Calculated properties

Calculations on the reaction Ru(PhEt)(chd)* → Ru(PhEt)* + chd* on Ru(10-15) (PhEt: ethylbenzene, chd: 1,3-cyclohexadiene) with r2SCAN+rVV10//rev-vdW-DF2 (remark: the same calculation in rev-vdW-DF2 missed its lab check) yield a TS energy vs. gas-phase reactant of -5.70 eV.